Calculated properties

- SbSe in P-3m1, on the lattice of SbTe: HSE calculated band-gap energy 0.00 eV